DFT results

reaction Al(CH3)3* → Al(CH3)2* + CH3* on Al-terminated RuAl(100) precovered with 6.5 CH3 per nm², 1.07 nm² cell
functional: harmonic transition-state theory on RPBE//rev-vdW-DF2
remark: the layer rearranges into a higher form than its reference, and a lower one may exist; only an estimate, as no saddle converged; may be too fast, as any rise to the separated fragments isn't counted; the reactant is unbound in this method, so this means little
log10 of the forward rate constant in s⁻¹ (200 °C): -12.5
log10 of the forward rate constant in s⁻¹ (300 °C): -8.6
log10 of the forward rate constant in s⁻¹ (400 °C): -5.8

H interstitial in amorphous Ga-Zn-O (Ga:Zn = 1:5), 150-atom sample no. 7, Fermi level at the conduction band minimum, against ½H2
functional: r²SCAN
remark: a learned potential made the glass; not checked against measurements
formation energy at the most stable site (charge +1): -1.18 eV
formation energy at the most stable site (charge -1, counting only the hydride at -1): 0.54 eV

TaNiB (space group Cmcm), r2SCAN structure, axes c < a < b
functional: GGA-PBEsol
ballistic conductance per area (across the (001) plane): 0.511 ×10¹⁵ S/m²
ballistic conductance per area (across the (100) plane): 0.573 ×10¹⁵ S/m²
ballistic conductance per area (across the (010) plane): 0.249 ×10¹⁵ S/m²
ballistic conductance per area (across the (110) plane): 0.563 ×10¹⁵ S/m²
ballistic conductance per area (across the (101) plane): 0.546 ×10¹⁵ S/m²
ballistic conductance per area (across the (011) plane): 0.500 ×10¹⁵ S/m²

amorphous In-Ga-Zn oxide (In:Ga:Zn = 1:1:2), O atom (bonded to 1 Ga and 2 Zn; 3.25 Å from the defect) at an O vacancy (charge 0; the missing O was bonded to 1 Ga and 2 Zn; nearest metals Ga at 1.5 Å, Zn at 1.6 Å, Zn at 2.0 Å, Zn at 3.5 Å and Zn at 3.6 Å)
functional: r²SCAN
remark: such values missed their lab check; a learned potential made the glass; the sign means little, as η is near 1
quadrupole coupling C_Q of ¹⁷O: 4.51 MHz
field-gradient asymmetry η: 0.94

wurtzite Al0.75Sc0.25N with In on 8.33% of the cation sites, stress-free, one quasi-random Al32Sc12In4N48 cell, single domain
functional: r²SCAN
remark: the same calculation in r2SCAN+rVV10 missed its lab check
piezoelectric constant d33: 12.7 pm/V
piezoelectric constant d31: -4.9 pm/V
piezoelectric constant d15: -3.0 pm/V
piezoelectric constant d33,f of a clamped film (along c): 7.92 pm/V

α-cristobalite SiO2(101) with 4.9 Si-CH3 per nm², surface C atom (bonded to 3 H, and to N of the adsorbate; 2.3 Å above the adsorbate-free surface's top heavy atom) beside reacted Sn(NMe2)4 (split into C7H21N3Sn (with CH3 from the slab, with no bond to the surface) and C2H6N (on Si)), coverage 0.61 per nm²
functional: HSE06 ΔSCF on r2SCAN+rVV10 geometries
remark: its lab check passed, but had no case like this; other products may be lower
core-level C 1s binding energy (from the vacuum level of the adsorbate-free surface, calibrated to one measured line): 290.98 eV

Si(100)-p(2×2) (clean, buckled dimers), surface Si atom (bonded to 3 Si, and to I of the adsorbate; 0.5 Å below the adsorbate-free surface's top heavy atom; one of 3 alike) beside reacted TiI4 (split into I3Ti (on Si) and I (on Si)), coverage 0.85 per nm²
functional: r2SCAN+rVV10
remark: other products may be lower
shortest bond length Si-Si: 2.34 Å
longest bond length Si-Si: 2.41 Å
bond length Si-I (to the adsorbate): 2.57 Å

Al on Hf's site in a stack of amorphous HfO2 and amorphous SiO2 between TiN(001) electrodes with 1.7 more O per nm², 11.1 Å from the electrode's outer plane at interface 1 (with the amorphous HfO2) and 1.1 Å from the boundary between the oxides, in the amorphous HfO2, at a site bonded to 6 O, 8.6×10¹³ per cm²
functional: HSE
remark: one site in one model
charge state at the electrode's Fermi level: -1 e
number of Bader electrons that the electrode gains from the defect: -0.42
length of the Al atom's shortest bond, to O: 1.74 Å
Bader charge of the Al atom: 2.59 e

the 180° domain wall on (10-10) in wurtzite Ga0.667In0.333N, the zigzag inversion boundary IDB*, one random arrangement of 216 sites
functional: LDA on r2SCAN+rVV10 geometries
remark: not checked against measurements
wall energy: 291 mJ/m²
mean barrier for the wall to move one step, held flat: 552 mJ/m²

baddeleyite-type hafnium dioxide, N–N defect pair (N_O–N_O), charge +2, at a 3-fold site of O, C1 symmetry
functional: r²SCAN
remark: the ground state's spin is unsure
bond length N-N (at the defect): 1.268 Å
net spin moment: 2 μB

In-O bond breaking by HF(aq) plus H3O⁺(aq) in In2O3 modeled as an In(OH)F(H2O)-OIn(OH)2(H2O) cluster, 3 further explicit waters, etchant at 1 mol/L, its parts already together, an alternative to the lowest path found, a path on which the metal first binds the new group
functional: PBE0-D3(BJ)/SMD//B3LYP-D4
remark: this method missed its lab check; the metal has fewer neighbors than in many solids, so may react far more easily than its film; the metal may hold too few waters; ωB97M-V's barriers on metals are below measured ones; forms with a further bridge, which can be much lower, were left out
Gibbs energy barrier at 25 °C (largest rise from the reactants or any minimum reached first): 40.1 kJ/mol

amorphous ternary oxide containing indium and gallium in a mole ratio of 1 to 1, O atom (bonded to 3 Ga at 1.81 to 2.05 Å), defect-free, quenched sample 1
functional: r2SCAN with semicore states
remark: such values missed their lab check; a learned potential made the glass
quadrupole coupling C_Q of ¹⁷O: 5.01 MHz